Calculated properties

Within r2SCAN ΔSCF, an O atom (neighbours Ga at 1.82 Å (which has 4 O), Ga at 1.91 Å (5 O), Ga at 2.01 Å (6 O)) in a-GaZnO (Ga:Zn = 5:1) (sample 7, generated by quenching, no defect introduced) (remark: not checked against measurements; a learned potential made the glass) is found to have a ΔEB(O 1s) with respect to the pristine-film O average of -0.55 eV. Within HSE06 ΔSCF on r2SCAN+rVV10 geometries, an O atom (in C5H7O2; bonded to C, and to Ti of the surface; one of 2 alike) of reacted acetylacetone (enol) (split into C5H7O2 (on Ti) and H (on O)) on TiO₂(110) (rutile, clean surface) (surface concentration Γ = 0.87 nm⁻²) (remark: other products may be lower) is found to have an O 1s BE (vs. E_vac of the adsorbate-free surface, one-point calibration to experiment) of 537.46 eV and a ΔEB(O 1s) relative to the substrate line of 1.32 eV. Within DFT (r2SCAN), an extra Rh atom in hydrogenated amorphous silicon carbonitride (SiCN:H) with 21% H (charge -1, Fermi level at mid-gap, mean over cells' lowest sites) (remark: not checked against measurements; the glass is a bond-switching model; the guest binds to a flaw of the glass in some cells) is found to have a solution energy relative to bulk Rh of -1.01 eV and a solution energy relative to an isolated Rh atom of -6.42 eV. Within r2SCAN with semicore states, a Zn atom (bonded to 4 O at 1.91 to 2.00 Å) in amorphous In-Zn oxide (In:Zn = 1:3) (defect-free, quenched sample 7) (remark: such values missed their lab check; a learned potential made the glass) is found to have a ⁶⁷Zn quadrupolar coupling constant C_Q of -16.2 MHz. Mn replacing N (Mn_N) in hexagonal TaN (P6̄m2) was studied in optB86b-vdW on r2SCAN geometries (remark: not checked against measurements), where its E_sol(Mn) vs. bulk Mn and N₂ equals 7.86 eV. Within DFT (r2SCAN), Pᵢ diffusion in orthorhombic TiSi (Pnma) (at the highest-energy transition state for diffusion along [010], P coordinated by 2 Ti and 2 Si) is found to have a net Bader charge of phosphorus of -1.54 e and a Bader atomic volume of phosphorus of 18.0 Å³. Substitutional Cl on the C site at the Si core of the basal 30° Shockley partial dislocation in hexagonal SiC (P6₃mc) (4H polytype, Burgers vector 1/3⟨1-100⟩, line along ⟨11-20⟩, glide plane (0001), core structure: glide set, with its core atoms paired along the line, one defect per 12.3 Å of line) was studied in HSE06 on r2SCAN geometries (remark: not checked against measurements), where its thermodynamically stable defect charge state at the core, midgap Fermi level equals 3 e, its stable q (bulk site, EF − EV = Eg/2) equals 3 e, its +3/+1 charge-state transition energy at the dislocation core, referenced to the bulk valence band edge equals 1.76 eV, its +1/0 charge-state transition energy at the dislocation core, referenced to the bulk valence band edge equals 2.56 eV, its 0/-1 charge-state transition energy at the dislocation core, referenced to the bulk valence band edge equals 2.86 eV and its ε(+3/+2) − E_VBM in the bulk equals 1.85 eV. tetragonal MoSi₂ (I4/mmm) (ideal stoichiometry) was studied in r2SCAN + transition-state theory with r2SCAN vibrations (remark: this method missed its lab check on diffusion in compounds; may not be converged with the cell's size; a lower path may exist), where its Arrhenius activation energy of the c-axis mass-transport diffusion coefficient of Si (not the tracer coefficient) at 300 °C equals 3.68 eV, its lg D of Si parallel to c at 100 °C, mass-transport diffusivity rather than tracer diffusivity, D in cm² s⁻¹ equals -50.1, its lg D of Si parallel to c at 300 °C, mass-transport diffusivity rather than tracer diffusivity, D in cm² s⁻¹ equals -32.8, its lg D of Si parallel to c at 400 °C, mass-transport diffusivity rather than tracer diffusivity, D in cm² s⁻¹ equals -28.0, its D0,c(Si), net-transport diffusivity, not tracer equals 0.4 cm²/s and its activation volume of the non-tracer, net-transport diffusivity of Si in the [001] direction equals 1.11 atomic volumes. The reaction N-H* + GaCl3 → N-GaCl2* + HCl (first ligand exchange) on GaN(10-10), with one NH2 on each top Ga and one H on each top N (0.99 nm² cell) was studied in transition-state theory on rev-vdW-DF2//r2SCAN+rVV10 (remark: r2SCAN+rVV10 missed its lab check on barriers; the products lie above the transition state), where its log10 surface reaction rate constant (s⁻¹, from the adsorbed state, 100 °C) equals 3.8, its log10 surface reaction rate constant (s⁻¹, from the adsorbed state, 200 °C) equals 5.6, its log10 surface reaction rate constant (s⁻¹, from the adsorbed state, 300 °C) equals 6.7 and its log10 surface reaction rate constant (s⁻¹, from the adsorbed state, 400 °C) equals 7.5. Within RPBE on rescaled r2SCAN geometries, Clᵢ diffusion in cubic Al₂Pt (Fm3̄m) (at the energy minimum Cl displaces one Pt atom and sits on its lattice site) (remark: not checked against measurements; the lowest interstitial has a host atom off its site, which may take a high barrier to reach; in the undisturbed crystal it would dissolve less, bind to vacancies much more strongly and perhaps move faster; an unconverged hop may be higher; reaching this path from the most stable site may cost more) is found to have a 3D migration energy barrier Em without zero-point correction of 1.96 eV and a 3D diffusion barrier with r2SCAN zero-point correction of 1.96 eV. The etch step *RuO3 + *O → RuO4(g) (the Ru is an adatom, and takes O from the terrace) on Ru(0001) with 4.0 O per nm² on its terrace (1.01 nm² cell) was studied in RPBE//r2SCAN+rVV10 (remark: not checked against measurements; a lower path may exist; other bonds change too; the saddle may be that of another motion), where its highest overall barrier between any state and a later state, with the desorption step counted equals 2.78 eV. Within HSE06-D3(BJ)//r2SCAN+rVV10 with a ωB97M-V cluster correction, the reaction SnH3* + H* → SnH2* + H2(g) (elimination from an adsorbed fragment; the group's H leaves with the other site's H) at the two atoms of one dimer (Ge-SnH3 and Ge-H) on otherwise H-passivated Ge(001)-2×1 surface (2.56 nm² simulation cell) (remark: not checked against measurements; the path's product lies well above the lowest) is found to have a barrier for the back reaction of the adsorbed products of 0.20 eV. Fe replacing Al (Fe_Al) in zinc-blende AlP (F4̄3m) (charge q = 0, 2S = 5) was studied in hybrid DFT (HSE06), where its d_Fe–P (4 nearest P) equals 2.37 Å and its radial force constant kr between Fe and each of its 4 nearest P neighbours equals 5.8 eV/Å². Within HSE06 on r2SCAN geometries, an O atom (bonded to 3 In and 1 Ga; 2.47 Å from the defect) at an O vacancy (charge 0; the missing O was bonded to 4 In; nearest metals In at 1.8 Å, In at 2.0 Å, In at 2.4 Å, In at 2.7 Å and In at 3.6 Å) in amorphous phase of In-Ga-Zn-O with 4:1:1 cation stoichiometry (remark: such values missed their lab check; a learned potential made the glass; it may ionize in a larger cell) is found to have a ¹⁷O quadrupole coupling constant (C_Q) of -1.91 MHz. Within r2SCAN+rVV10, the band of the antisymmetric Hf-O stretch of O bonded to three Hf (mixed with the skeletal bend at Hf bonded to Cl and four O; Hf-O stretch of O bonded to two Hf; the 2nd highest in wavenumber of 3 such; one mode per cell) at the reacting site after the step O-H* + (O)2HfCl2* → (O)3HfCl* + HCl (earlier: HfCl4 binds at O-H and loses Cl as HCl, then the grafted group loses Cl as HCl to another O-H; one surface proton had also moved) on hydroxylated (001)-oriented monoclinic HfO₂ surface with 7.6 × 10¹⁴ bridging OH/cm² (slab model with a cell area of 1.1 nm²) (remark: such values missed their lab check in r2SCAN+rVV10; the product may have lower forms; less sure, as it couples to atoms that were held) is found to have a harmonic vibrational wavenumber ν̃ of 677 cm-1 and a harmonic wavenumber after deuteration (H → D) of 677 cm-1. The reaction Si-O + CH3OH → Si-OCH3 + H-O of one molecule with one Si-O bond in amorphous Si2N2O (at one 1.64 Å bond picked as typical, with the attacked Si bonded to 1 O and 3 N, and the leaving O to 2 Si at an angle of 128° to the bond) was studied in transition-state theory on r2SCAN+rVV10 (remark: not checked against measurements; a learned potential made the glass; other bonds change too; includes the molecule's move from another atom, where it may react more easily; the attacked bond doesn't fully break; no tunnelling or back reaction), where its log10 prefactor (s⁻¹, incl. ZPE term, 25 °C) equals 15.0, its intrinsic rate constant at 400 °C with the molecule in place at the bond (log10 of the value in s⁻¹) equals -7.5, its log10 prefactor (s⁻¹, incl. ZPE term, 400 °C) equals 14.2, its intrinsic rate constant at 900 °C with the molecule in place at the bond (log10 of the value in s⁻¹) equals 1.5 and its log10 prefactor (s⁻¹, incl. ZPE term, 900 °C) equals 14.0. A pair made of O replacing P and O replacing P (O_P–O_P) in 3C-GaP (charge +2, C2v symmetry, local vibrational mode: the 4th highest of 6 found about its light atoms, shared by the defect's O and O) was studied in DFT (r2SCAN) (remark: may lie within the host's longitudinal optical band), where its ω_harm equals 405 cm-1. Within PBE0-D3(BJ)/SMD//B3LYP-D4, the aqueous oxidation of the Si-Ge bond of SiH(OH)2-GeH3 (a cluster model of SiGe) by ClO⁻ (3 further explicit waters, etchant at 1 mol/L, multistep oxidation) (remark: this method missed its lab check; only the oxidant's O transfer was searched, and its Cl transfer may be much faster; ωB97M-V's barriers for Ge and SiGe are far above those from measured etch rates) is found to have a Gibbs free energy barrier at 25 °C (largest rise from the reactants or any preceding minimum) of 36.6 kJ mol⁻¹ and a base-10 logarithm of the per-bond Eyring rate in s⁻¹ at 25 °C and an etchant concentration of 1 mol L⁻¹ of 6.4. Within HSE06-D3(BJ), the band of the bend of OH bonded to Hf and Si (one mode per cell) at the reacting site after the step O-H* + HfI4 → O-HfI3* + HI on alpha-cristobalite SiO₂ (101) surface carrying 4.9 × 10¹⁴ single silanols/cm² (slab model with a cell area of 1.6 nm²) (remark: not checked against measurements; the product may have lower forms) is found to have a surface-normal component of the infrared intensity per cell of 140 km/mol. Within RPBE//rev-vdW-DF2, the reaction CH3OH* → CH3* + OH* on Rh(111) precovered with 1.3 hfac per nm² (1.57 nm² cell, hfac: hexafluoroacetylacetonate) (remark: the barrier may be too high, as the path starts above the reactants' lowest state) is found to have a forward activation barrier from the adsorbed reactant of 2.18 eV, an ETS − E(separately adsorbed products) of 1.85 eV and an ETS relative to the gas-phase reactant of 1.83 eV. the intermediate in the aqueous cleavage of the Ge-Ge bond of Ge(SiH3)2(OH)-GeH3 (a cluster model of SiGe) by HF2⁻ (3 further explicit waters, etchant at 1 mol/L, direct path with no adduct; at this point: with the bond broken and a new group on the center) was studied in B3LYP-D4/C-PCM, where its d(Ge–Ge) for the bond to the leaving group equals 3.884 Å, its new Ge–F bond length equals 1.842 Å and its angle of the new bond relative to the bond to the leaving group equals 174 deg. Within r2SCAN-D4/SMD//B3LYP-D4, the aqueous oxidation of the Si-H bond of SiH(SiH3)(OH)-H (a cluster model of silicon) by peracetic acid (3 further explicit waters, etchant at 1 mol/L, multistep oxidation) (remark: this method missed its lab check) is found to have a Gibbs free energy barrier at 25 °C (largest rise from the reactants or any preceding minimum) of 62.7 kJ mol⁻¹ and a base-10 logarithm of the per-bond Eyring rate in s⁻¹ at 25 °C and an etchant concentration of 1 mol L⁻¹ of 1.8. Within DFT-PBEsol, TiO₂ in the rutile structure with Ti partially replaced by Lu and Ta (1 and 1, respectively, in 16 formula units) (minimum-energy configuration among those examined, no residual stress, sp. gr. Cm, rutile parent-cell axes (a ≤ b)) (remark: the same calculation in r2SCAN+rVV10 missed its lab check; the rutile cell can't hold a distortion that may lower it; functionals disagree on how polar it is; undoped rutile TiO2 comes out much too soft) is found to have a frequency of the a-polarised soft phonon of 42 cm-1, a soft-mode frequency (E ∥ b) of 42 cm-1, a frequency of the soft mode polarized along c of 73 cm-1, a soft-mode fraction of the ionic dielectric constant along a of 0.20, a ratio of the soft-mode dielectric strength to the ionic permittivity along b of 0.20 and a soft-mode fraction of the ionic dielectric constant along c of 0.12. Within RPBE on r2SCAN+rVV10 geometries, a short-circuited TaC(110)/Hf₀.₅Zr₀.₅O₂(001)/TaC(110) capacitor with a ferroelectric Pca2_1 film (8-cation-layer ordered-alloy film, NaCl-type TaC coherently strained to it, single domain, atomically abrupt interfaces, cubic fluorite as the polarization reference) (remark: the same calculation in HSE06 missed its lab check) is found to have an n-type SBH (polarization away from the interface) of 1.83 eV, a conduction-band offset from the electrode Fermi level (P toward the interface) of 0.71 eV, a Φp (P pointing away from the interface) of 2.28 eV and a hole injection barrier at the electrode to which the polarization points of 3.41 eV.